Relaxed structures from a DFT study of an O vacancy near the interface of Al2O3 on Si(001)

They can include metastable forms and reference structures, such as a clean host or a free molecule. Learned potentials proposed many of the starting structures, and made any amorphous part.

A reaction's end (Al54H6O92Si104), relaxed in r2SCAN:
256
Lattice="10.8885 0 0 0 10.8885 0 0.0498 0.3116 31.9149" pbc="T T T"
O 1.453 4.248 0.028
O 4.033 7.091 0.103
Si 8.367 2.579 0.549
Si 0.238 5.298 0.524
Si 5.105 5.92 0.531
Si 6.003 10.431 0.49
Si 7.733 8.762 0.633
Si 10.694 0.437 0.68
Si 2.562 3.191 0.69
Si 3.042 8.255 0.707
Si 6.864 1.337 1.839
Si 1.382 6.964 1.804
Si 6.804 6.973 1.835
Si 9.565 4.165 1.871
Si 9.49 9.694 1.879
Si 1.43 1.55 1.952
Si 4.103 4.341 1.98
Si 4.31 9.68 1.994
Si 5.512 2.839 3.149
Si 2.84 0.156 3.228
Si 8.204 5.59 3.158
Si 0.032 8.313 3.17
Si 8.204 0.135 3.344
Si 0.006 2.855 3.317
Si 2.706 5.661 3.308
Si 5.54 8.269 3.367
Si 6.855 4.216 4.54
Si 1.416 9.674 4.546
Si 4.153 1.538 4.596
Si 1.381 4.247 4.639
Si 9.556 6.957 4.559
Si 9.565 1.5 4.678
Si 4.105 6.959 4.668
Si 6.878 9.641 4.703
Si 5.49 5.56 5.944
Si 0.07 0.125 5.96
Si 5.487 0.157 5.985
Si 2.768 2.876 5.963
Si 8.192 2.889 5.975
Si 0.018 5.612 5.969
Si 2.747 8.337 5.975
Si 8.243 8.282 6.01
Si 1.411 1.499 7.329
Si 6.849 1.518 7.349
Si 4.131 4.226 7.321
Si 9.557 4.243 7.337
Si 6.844 6.92 7.333
Si 1.398 6.964 7.334
Si 4.111 9.682 7.34
Si 9.606 9.666 7.336
Si 2.753 0.139 8.705
Si 8.235 0.143 8.685
Si 0.032 2.861 8.683
Si 5.476 2.881 8.691
Si 2.776 5.59 8.677
Si 8.204 5.585 8.71
Si 0.055 8.321 8.704
Si 5.481 8.302 8.683
Si 4.122 1.506 10.031
Si 1.403 4.229 10.028
Si 9.568 6.976 10.043
Si 6.868 9.661 10.034
Si 9.57 1.503 10.084
Si 6.844 4.222 10.065
Si 4.132 6.938 10.066
Si 1.392 9.671 10.086
Si 5.523 0.172 11.36
Si 2.745 2.841 11.38
Si 8.173 2.851 11.438
Si 0.04 5.61 11.369
Si 5.531 5.604 11.439
Si 2.754 8.291 11.418
Si 8.215 8.312 11.43
Si 0.027 0.133 11.469
Si 4.157 4.167 12.694
Si 9.534 4.285 12.708
Si 4.178 9.685 12.666
Si 1.404 1.51 12.802
Si 6.831 1.473 12.838
Si 1.369 6.935 12.783
Si 6.91 6.954 12.844
Si 9.518 9.675 12.849
Si 10.832 2.922 14.046
Si 2.805 5.51 13.996
Si 5.533 8.415 14.077
Si 2.857 10.99 14.063
Si 5.451 2.852 14.168
Si 8.269 5.563 14.236
Si 10.867 8.28 14.18
Si 8.148 11.02 14.282
Si 4.168 6.95 15.218
Si 1.416 4.184 15.346
Si 1.446 9.672 15.375
Si 9.506 1.637 15.527
Si 6.832 4.17 15.548
Si 4.103 1.471 15.569
Si 9.577 6.946 15.698
Si 6.743 9.667 15.712
Si 0.487 0.617 16.426
Si 2.169 2.317 16.567
Si 5.654 5.861 16.637
Si 2.697 8.098 16.576
Si 0.501 5.793 16.745
Si 7.905 8.074 17.035
Si 5.588 0.417 17.109
Si 7.963 2.697 17.058
O 1.633 6.939 17.08
O 6.798 6.869 17.303
O 6.973 1.351 17.53
H 4.827 5.319 17.732
O 3.584 8.661 17.789
H 0.167 0.352 17.856
H 0.279 9.003 17.898
H 10.58 8.555 17.984
O 2.224 2.458 18.229
O 0.36 5.069 18.209
O 8.391 8.748 18.414
O 8.312 3.302 18.492
O 5.188 0.346 18.747
Al 1.686 0.999 19.273
Al 1.035 3.704 19.253
O 1.67 10.178 19.279
Al 7.025 0.86 19.437
Al 3.705 8.248 19.452
O 8.791 0.559 19.642
O 5.399 7.603 19.617
O 0.343 2.1 19.656
O 2.421 4.766 19.654
O 5.346 4.719 19.821
Al 0.918 6.142 19.812
O 7.89 5.573 19.88
Al 6.241 6.138 20.043
O 2.091 7.565 19.981
Al 8.639 9.581 19.963
Al 7.649 3.753 20.159
O 6.569 2.288 20.315
Al 4.414 0.201 20.431
Al 1.032 9.013 20.391
O 6.895 10.155 20.378
O 2.928 1.146 20.529
Al 9.847 1.602 20.612
Al 3.846 4.476 20.592
O 0.187 4.663 20.589
Al 9.202 6.568 20.657
O 4.242 9.387 20.712
O 10.246 9.531 20.751
Al 6.001 8.684 20.997
O 8.11 8.09 21.09
O 9.056 3.093 21.183
O 4.128 3.101 21.68
O 6.106 6.637 21.791
O 5.205 0.738 21.935
O 10.645 0.897 22.003
O 3.387 5.554 22.029
Al 2.823 1.956 22.097
Al 5.837 2.51 22.07
O 6.922 4.047 22.061
Al 10.434 4.418 22.194
O 1.427 9.312 22.152
O 9.063 5.659 22.255
O 1.506 3.142 22.381
Al 10.624 10.024 22.526
Al 4.664 6.477 22.778
O 6.212 9.131 22.756
O 7.36 1.654 22.911
Al 8.232 8.415 22.88
Al 6.67 10.919 22.881
Al 8.316 3.101 22.982
Al 2.178 4.661 22.991
O 0.711 5.599 23.084
Al 7.248 5.567 23.093
O 10.026 8.309 23.183
O 8.377 10.201 23.208
O 3.992 7.975 23.289
O 2.188 0.925 23.36
Al 2.454 8.798 23.444
Al 0.42 1.771 23.527
O 10.061 3.126 23.465
O 5.306 2.731 23.979
O 5.503 5.569 23.996
Al 10.916 6.995 23.966
O 7.671 7.143 23.966
O 10.723 10.855 24.234
O 7.956 4.333 24.322
Al 5.006 9.187 24.292
O 3.003 4.123 24.429
O 5.77 10.831 24.508
O 1.476 7.86 24.584
Al 4.764 4.205 24.714
O 3.235 9.786 24.742
Al 9.11 10.505 24.824
Al 2.189 0.469 25.115
Al 5.107 1.425 25.1
O 1.057 2.052 25.324
O 10.25 6.171 25.372
Al 8.872 5.063 25.6
O 3.48 1.593 25.729
Al 7.407 7.678 25.65
O 5.719 8.286 25.657
O 8.544 9.064 25.689
Al 2.321 3.178 25.866
O 8.561 0.624 26.185
Al 2.008 8.446 26.216
O 1.444 10.229 26.43
O 4.492 4.349 26.493
O 1.85 4.931 26.535
O 7.721 6.097 26.451
O 5.896 2.032 26.573
O 9.879 4.231 26.82
O 3.476 7.443 26.768
Al 0.284 5.75 26.925
Al 3.387 5.708 27.068
Al 7.369 1.383 27.189
O 0.808 7.528 27.192
Al 5.192 8.112 27.424
Al 8.232 9.761 27.36
O 2.728 2.909 27.75
Al 4.728 2.867 27.677
O 7.266 8.292 27.684
Al 0.411 10.872 27.734
Al 9.684 2.988 28.004
O 9.943 9.728 27.951
O 7.974 2.658 28.19
Al 7.622 6.592 28.177
O 7.059 10.894 28.218
O 10.619 1.524 28.341
O 5.664 6.55 28.273
O 4.688 9.432 28.378
O 9.449 6.882 28.524
Al 10.644 8.139 28.487
O 0.528 5.228 28.689
O 4.431 1.357 28.771
Al 1.914 4.197 28.909
O 3.32 5.288 28.854
O 1.799 10.941 28.927
Al 2.702 1.544 28.951
O 5.604 3.78 28.957
Al 5.458 10.76 29.118
O 7.966 5.23 29.303
Al 5.007 5.404 29.419
Al 7.284 3.644 29.536
Al 9.82 5.412 29.623
O 9.917 3.52 29.693
O 1.65 2.686 29.911
O 0.56 8.583 29.894
Al 10.851 2.073 30.187
Al 1.404 9.943 30.373
O 5.706 10.925 30.837
O 0.395 0.426 31.032
O 5.531 5.551 31.037
O 7.535 3.161 31.157
O 10.296 6.025 31.17
H 8.202 8.697 31.163
H 3.436 2.881 31.53
O 2.631 9.617 31.491
O 9.784 1.982 31.884

A reaction's end (Al54H6O92Si104), relaxed in r2SCAN:
256
Lattice="10.8885 0 0 0 10.8885 0 0.0498 0.3116 31.9149" pbc="T T T"
O 4.042 7.094 0.082
Si 8.366 2.575 0.537
Si 0.243 5.299 0.502
Si 5.109 5.921 0.518
Si 6.004 10.432 0.479
Si 7.738 8.767 0.619
Si 10.694 0.429 0.673
Si 2.569 3.2 0.666
Si 3.045 8.258 0.678
Si 6.864 1.339 1.829
Si 1.386 6.969 1.78
Si 6.809 6.976 1.819
Si 1.435 1.557 1.927
Si 9.573 4.165 1.851
Si 9.491 9.694 1.872
Si 4.104 4.347 1.967
Si 4.307 9.682 1.975
Si 5.517 2.846 3.135
Si 8.213 5.594 3.139
Si 2.845 0.165 3.21
Si 0.04 8.317 3.154
Si 8.207 0.141 3.333
Si 0.014 2.859 3.299
Si 2.709 5.67 3.289
Si 5.543 8.274 3.348
Si 6.863 4.224 4.524
Si 9.563 6.962 4.541
Si 1.422 9.682 4.53
Si 4.159 1.545 4.58
Si 1.387 4.255 4.62
Si 9.571 1.507 4.662
Si 4.11 6.966 4.652
Si 6.881 9.647 4.686
Si 0.077 0.135 5.946
Si 2.775 2.887 5.945
Si 5.498 5.57 5.928
Si 5.495 0.166 5.969
Si 8.202 2.898 5.959
Si 0.028 5.621 5.951
Si 2.754 8.346 5.96
Si 8.251 8.291 5.991
Si 1.421 1.512 7.311
Si 6.857 1.527 7.333
Si 4.139 4.237 7.305
Si 9.57 4.255 7.319
Si 6.854 6.932 7.315
Si 1.404 6.974 7.319
Si 4.119 9.692 7.322
Si 9.612 9.676 7.32
Si 2.765 0.153 8.685
Si 8.242 0.154 8.672
Si 0.045 2.876 8.668
Si 5.486 2.892 8.675
Si 2.786 5.604 8.662
Si 8.219 5.599 8.689
Si 0.063 8.335 8.689
Si 5.493 8.317 8.666
Si 4.134 1.516 10.017
Si 1.418 4.241 10.018
Si 6.86 4.237 10.038
Si 4.144 6.955 10.047
Si 9.574 6.992 10.029
Si 6.872 9.677 10.026
Si 9.582 1.518 10.063
Si 1.404 9.69 10.066
Si 0.042 0.153 11.448
Si 5.53 0.189 11.36
Si 2.763 2.849 11.37
Si 8.184 2.867 11.414
Si 0.055 5.632 11.35
Si 5.549 5.619 11.409
Si 2.774 8.319 11.398
Si 8.218 8.326 11.42
Si 4.196 4.173 12.664
Si 9.545 4.303 12.677
Si 4.183 9.708 12.676
Si 1.417 1.521 12.795
Si 6.846 1.498 12.828
Si 1.395 6.962 12.755
Si 6.903 6.97 12.835
Si 9.53 9.699 12.82
Si 2.845 5.526 13.941
Si 10.854 2.955 14.017
Si 10.888 8.313 14.141
Si 5.528 8.427 14.09
Si 2.86 11.008 14.087
Si 5.476 2.876 14.174
Si 8.277 5.573 14.204
Si 8.168 0.157 14.259
Si 4.157 6.948 15.227
Si 1.448 4.238 15.284
Si 1.433 9.688 15.399
Si 9.535 1.664 15.493
Si 4.108 1.512 15.58
Si 6.869 4.191 15.562
Si 9.598 6.967 15.623
Si 6.768 9.696 15.697
Si 0.497 0.659 16.444
Si 2.174 2.4 16.569
Si 5.709 5.91 16.634
Si 2.643 8.07 16.578
Si 0.463 5.785 16.705
Si 7.989 8.109 16.982
Si 5.614 0.447 17.095
Si 8.02 2.693 17.059
O 1.559 6.951 17.155
O 6.853 6.934 17.281
O 7.024 1.342 17.525
O 3.626 8.682 17.704
H 4.922 5.374 17.762
H 0.096 0.451 17.861
O 0.121 4.844 17.963
O 2.228 2.618 18.223
O 8.575 8.758 18.334
O 8.387 3.235 18.519
O 5.213 0.385 18.739
Al 1.697 1.192 19.229
O 1.667 10.37 19.193
Al 0.814 3.913 19.25
Al 7.087 0.826 19.421
Al 3.783 8.309 19.359
O 5.421 7.597 19.641
O 8.856 0.53 19.665
O 0.34 2.244 19.71
H 10.411 7.107 19.721
O 5.168 4.773 19.828
O 2.227 4.915 19.805
O 7.844 5.476 19.874
O 2.164 7.778 19.893
Al 8.739 9.5 19.926
Al 6.202 6.088 20.081
Al 7.723 3.671 20.17
O 6.603 2.265 20.302
Al 1.155 6.346 20.334
O 6.982 10.082 20.293
Al 4.395 0.295 20.394
Al 1.196 9.242 20.396
O 2.908 1.229 20.535
Al 9.887 1.576 20.634
O 10.776 4.972 20.556
O 4.262 9.467 20.618
Al 3.724 4.495 20.653
Al 9.212 6.33 20.661
O 10.349 9.477 20.732
Al 5.97 8.753 20.938
O 8.237 7.978 21.047
O 9.119 3.076 21.233
O 4.092 3.12 21.725
O 6.126 6.559 21.818
H 0.894 7.042 21.756
O 5.255 0.729 21.886
O 10.64 0.855 22.032
Al 2.68 2.067 22.069
Al 5.83 2.496 22.073
O 1.439 3.356 22.133
O 6.933 4 22.065
O 3.332 5.589 22.096
Al 10.499 4.307 22.236
O 1.508 9.492 22.173
O 9.059 5.597 22.312
Al 10.629 9.974 22.522
O 6.19 9.122 22.688
Al 4.68 6.461 22.799
Al 8.274 8.335 22.822
O 7.388 1.618 22.91
Al 6.688 10.896 22.853
Al 8.32 3.072 23.02
Al 2.155 4.676 23.072
Al 7.245 5.528 23.097
O 10.052 8.294 23.205
O 8.372 10.132 23.167
O 0.627 5.413 23.337
O 4.002 7.965 23.272
O 2.084 1.116 23.405
Al 2.461 8.78 23.425
O 10.061 3.022 23.534
Al 0.284 1.613 23.684
O 7.651 7.125 23.948
O 5.331 2.693 23.977
O 5.478 5.523 24.018
Al 10.917 6.958 23.98
O 7.955 4.306 24.341
Al 5.01 9.19 24.251
O 10.666 10.8 24.265
O 2.982 3.983 24.422
O 5.81 10.809 24.489
O 1.495 7.843 24.576
O 3.264 9.862 24.616
Al 4.744 4.146 24.719
Al 9.04 10.446 24.808
Al 2.231 0.456 25.125
Al 5.126 1.391 25.099
O 10.197 6.229 25.426
O 1.013 1.952 25.474
Al 8.857 5.069 25.611
Al 7.374 7.651 25.628
O 5.694 8.278 25.635
O 3.499 1.573 25.745
O 8.504 9.028 25.692
Al 2.286 3.134 25.907
O 8.532 0.596 26.16
Al 1.977 8.385 26.241
O 7.675 6.078 26.447
O 1.48 10.172 26.407
O 4.467 4.318 26.491
O 1.836 4.923 26.495
O 5.893 2.01 26.575
O 9.875 4.22 26.809
O 3.462 7.417 26.759
Al 0.269 5.726 26.927
Al 3.369 5.678 27.072
Al 7.368 1.363 27.186
O 0.799 7.494 27.218
Al 5.18 8.097 27.414
Al 8.214 9.733 27.359
Al 4.714 2.84 27.674
O 7.235 8.276 27.693
Al 0.411 10.867 27.679
O 2.705 2.9 27.769
O 9.943 9.712 27.911
Al 9.682 2.972 27.992
O 7.971 2.645 28.175
Al 7.598 6.575 28.172
O 7.055 10.877 28.218
O 10.598 1.499 28.334
O 5.637 6.528 28.262
O 4.672 9.422 28.358
O 9.428 6.866 28.516
Al 10.62 8.127 28.488
O 0.522 5.2 28.685
O 4.412 1.336 28.765
O 3.302 5.268 28.86
O 1.778 10.92 28.899
Al 2.684 1.52 28.954
O 5.591 3.758 28.95
Al 1.901 4.177 28.967
Al 5.447 10.742 29.111
O 7.951 5.212 29.292
Al 4.994 5.383 29.416
Al 7.274 3.625 29.524
Al 9.804 5.395 29.614
O 9.908 3.503 29.682
O 1.632 2.65 29.929
O 0.524 8.568 29.902
Al 10.825 2.043 30.179
Al 1.384 9.927 30.353
O 5.703 10.917 30.825
O 0.381 0.404 31.022
O 5.531 5.541 31.027
O 7.532 3.146 31.143
H 8.208 8.707 31.148
O 10.288 6.016 31.153
O 2.636 9.608 31.448
H 3.451 2.902 31.505
O 9.779 1.97 31.87
O 1.517 4.572 31.901

A reaction's end (Al54H6O92Si104), relaxed in r2SCAN:
256
Lattice="10.8885 0 0 0 10.8885 0 0.0498 0.3116 31.9149" pbc="T T T"
O 1.454 4.256 0.022
O 4.035 7.097 0.103
Si 0.237 5.303 0.522
Si 5.105 5.925 0.531
Si 6.003 10.434 0.489
Si 8.368 2.583 0.551
Si 7.735 8.768 0.634
Si 10.693 0.439 0.685
Si 2.562 3.199 0.689
Si 3.042 8.26 0.705
Si 6.861 1.343 1.838
Si 1.381 6.971 1.8
Si 6.803 6.98 1.835
Si 9.566 4.172 1.87
Si 9.488 9.7 1.883
Si 1.43 1.559 1.95
Si 4.101 4.35 1.981
Si 4.308 9.687 1.992
Si 5.512 2.848 3.148
Si 2.84 0.166 3.227
Si 8.205 5.598 3.156
Si 0.032 8.321 3.169
Si 8.202 0.144 3.345
Si 0.006 2.864 3.317
Si 2.704 5.671 3.307
Si 5.539 8.277 3.366
Si 6.854 4.227 4.538
Si 1.415 9.685 4.544
Si 4.152 1.548 4.594
Si 1.379 4.259 4.638
Si 9.555 6.966 4.557
Si 9.562 1.511 4.676
Si 4.103 6.97 4.667
Si 6.876 9.651 4.702
Si 5.489 5.572 5.942
Si 0.069 0.138 5.958
Si 5.486 0.169 5.984
Si 2.767 2.888 5.96
Si 8.191 2.901 5.973
Si 0.017 5.624 5.968
Si 2.746 8.35 5.974
Si 8.242 8.294 6.008
Si 1.409 1.513 7.326
Si 6.847 1.532 7.347
Si 4.129 4.24 7.318
Si 9.555 4.257 7.335
Si 6.843 6.934 7.33
Si 1.395 6.979 7.332
Si 4.109 9.696 7.338
Si 9.604 9.68 7.334
Si 2.752 0.155 8.702
Si 8.232 0.158 8.683
Si 0.031 2.877 8.68
Si 5.474 2.896 8.69
Si 2.774 5.607 8.673
Si 8.203 5.601 8.708
Si 0.053 8.338 8.703
Si 5.48 8.319 8.68
Si 4.119 1.523 10.029
Si 1.401 4.247 10.024
Si 9.564 6.995 10.041
Si 6.863 9.68 10.033
Si 9.567 1.52 10.078
Si 6.842 4.24 10.061
Si 4.131 6.955 10.061
Si 1.391 9.69 10.086
Si 5.518 0.191 11.361
Si 2.744 2.862 11.376
Si 8.171 2.868 11.431
Si 0.04 5.631 11.364
Si 5.527 5.622 11.435
Si 2.757 8.31 11.414
Si 8.209 8.331 11.429
Si 0.025 0.154 11.466
Si 4.157 4.186 12.692
Si 9.53 4.307 12.697
Si 4.175 9.704 12.671
Si 1.4 1.537 12.798
Si 6.825 1.498 12.835
Si 1.375 6.954 12.777
Si 6.899 6.975 12.843
Si 9.516 9.696 12.841
Si 10.832 2.956 14.041
Si 2.809 5.53 13.997
Si 5.527 8.432 14.089
Si 2.849 11.016 14.059
Si 5.449 2.877 14.173
Si 8.26 5.577 14.223
Si 10.874 8.302 14.163
Si 8.145 0.157 14.269
Si 4.155 6.971 15.237
Si 1.418 4.213 15.353
Si 1.431 9.706 15.371
Si 9.499 1.668 15.505
Si 4.095 1.492 15.566
Si 6.828 4.2 15.557
Si 9.582 6.958 15.663
Si 6.756 9.692 15.708
Si 0.455 0.634 16.431
Si 2.157 2.333 16.568
Si 2.674 8.142 16.574
Si 0.492 5.831 16.742
Si 5.677 5.914 16.652
Si 7.963 8.107 17.009
Si 5.587 0.436 17.097
Si 7.966 2.714 17.053
O 1.562 7.033 17.099
O 6.833 6.926 17.292
O 6.977 1.364 17.521
H 0.081 0.365 17.842
H 4.879 5.379 17.773
O 3.609 8.689 17.764
O 2.233 2.492 18.228
O 0.37 5.101 18.209
O 8.529 8.764 18.365
O 8.326 3.3 18.493
O 5.179 0.372 18.731
Al 1.684 1.037 19.249
O 1.615 10.222 19.177
Al 1.047 3.742 19.267
Al 7.04 0.857 19.419
Al 3.717 8.241 19.416
O 8.806 0.565 19.642
O 5.392 7.57 19.631
O 0.348 2.136 19.654
O 2.438 4.794 19.661
O 5.35 4.69 19.84
Al 0.877 6.193 19.774
O 7.888 5.558 19.876
O 2.068 7.623 19.898
Al 8.668 9.576 19.93
Al 6.239 6.111 20.068
Al 7.659 3.742 20.161
O 6.59 2.275 20.316
O 6.907 10.123 20.292
Al 4.418 0.206 20.408
Al 1.057 9.1 20.354
O 2.914 1.119 20.522
Al 9.858 1.611 20.606
Al 3.847 4.449 20.605
O 0.204 4.706 20.605
Al 9.201 6.555 20.643
O 4.242 9.389 20.67
O 10.258 9.53 20.743
Al 6.003 8.697 20.967
O 8.118 8.08 21.065
O 9.076 3.104 21.188
O 4.13 3.059 21.671
O 6.124 6.594 21.811
O 5.229 0.712 21.911
O 10.644 0.901 21.996
Al 2.81 1.932 22.088
Al 5.845 2.487 22.067
O 6.931 4.022 22.073
O 3.411 5.493 22.081
O 1.458 9.447 22.122
Al 10.426 4.389 22.196
O 9.064 5.654 22.249
H 2.201 6.993 22.172
H 1.562 7.361 22.165
O 1.498 3.121 22.358
Al 10.632 10.034 22.513
O 6.205 9.125 22.724
Al 4.692 6.447 22.807
O 7.37 1.628 22.913
Al 8.262 8.387 22.857
Al 6.672 10.899 22.889
Al 8.317 3.078 22.998
Al 2.163 4.607 23.028
Al 7.266 5.551 23.095
O 0.669 5.491 23.193
O 10.063 8.28 23.154
O 8.383 10.17 23.201
O 4.002 7.952 23.283
O 2.191 0.936 23.378
Al 2.438 8.765 23.404
Al 0.415 1.749 23.539
O 10.054 3.089 23.475
O 5.313 2.706 23.981
O 5.522 5.546 24.028
Al 10.908 6.961 23.995
O 7.685 7.138 23.959
O 10.717 10.848 24.228
O 7.971 4.324 24.328
Al 4.996 9.171 24.281
O 3.011 4.072 24.447
O 5.767 10.812 24.504
O 1.462 7.858 24.585
Al 4.773 4.177 24.728
O 3.226 9.762 24.717
Al 9.108 10.492 24.819
Al 2.196 0.448 25.117
Al 5.106 1.404 25.107
O 1.052 2.029 25.344
O 10.226 6.19 25.415
Al 8.869 5.054 25.617
Al 7.411 7.669 25.643
O 5.723 8.277 25.647
O 3.484 1.565 25.747
O 8.553 9.051 25.686
Al 2.315 3.153 25.885
O 8.557 0.611 26.18
Al 2.014 8.437 26.209
O 1.45 10.217 26.429
O 4.495 4.335 26.504
O 1.847 4.923 26.536
O 7.705 6.085 26.451
O 5.897 2.02 26.576
O 9.883 4.221 26.828
O 3.483 7.429 26.759
Al 0.285 5.748 26.942
Al 3.386 5.695 27.069
Al 7.372 1.374 27.191
O 0.825 7.522 27.205
Al 5.194 8.102 27.415
Al 8.237 9.752 27.356
Al 4.731 2.857 27.684
O 7.269 8.285 27.679
Al 0.415 10.866 27.728
O 2.726 2.9 27.758
O 9.948 9.721 27.946
Al 9.686 2.977 28.007
O 7.975 2.65 28.19
Al 7.621 6.585 28.174
O 7.065 10.885 28.22
O 10.619 1.514 28.345
O 5.666 6.546 28.276
O 4.691 9.426 28.367
O 9.456 6.87 28.513
Al 10.648 8.133 28.488
O 0.534 5.219 28.701
O 4.432 1.348 28.775
Al 1.918 4.188 28.922
O 3.321 5.28 28.857
O 1.797 10.931 28.928
Al 2.703 1.533 28.957
O 5.606 3.773 28.962
Al 5.461 10.75 29.116
O 7.967 5.226 29.303
Al 5.009 5.399 29.421
Al 7.287 3.639 29.537
Al 9.82 5.406 29.624
O 9.917 3.513 29.695
O 1.651 2.675 29.92
O 0.546 8.578 29.906
Al 10.85 2.066 30.191
Al 1.396 9.938 30.375
O 5.707 10.918 30.834
O 0.391 0.422 31.036
O 5.531 5.552 31.039
O 7.537 3.16 31.157
O 10.289 6.025 31.169
H 8.205 8.704 31.164
H 3.44 2.894 31.53
O 2.633 9.619 31.485
O 9.784 1.984 31.887
